* Pd_2 cluster on α-cristobalite SiO$_2$(101) functionalized with F at 4.9 per nm², lowest-lying isomer found, unreacted with the support: r2SCAN+rVV10 (remark: this method missed its lab check) binding energy per atom against free atoms (positive if bound) 1.31 eV
* Sn_4 cluster on TiN(111) with O at 100% of the next-layer N sites, lowest-lying isomer found, unreacted with the support: GGA-PBEsol (remark: the same calculation in r2SCAN+rVV10 missed its lab check; the program warned about an electronic state; an idealized termination) binding energy per atom against free atoms (positive if bound) 3.04 eV
* Al_2 cluster on monolayer WSe$_2$, lowest-lying isomer found, unreacted with the support: HSE06+D3(BJ)//r2SCAN+rVV10 (remark: the same calculation in r2SCAN+rVV10 missed its lab check) binding energy per atom against free atoms (positive if bound) 1.58 eV
* Mn_2 cluster on monolayer MoTe$_2$, lowest-lying isomer found, unreacted with the support: HSE06+D3(BJ)//r2SCAN+rVV10 (remark: the same calculation in r2SCAN+rVV10 missed its lab check; an atom lies within the surface; rests on an intact structure that is metastable against reacting with the surface; its magnetic state differs between methods; the flat form isn't level) binding energy per atom against free atoms (positive if bound) 1.29 eV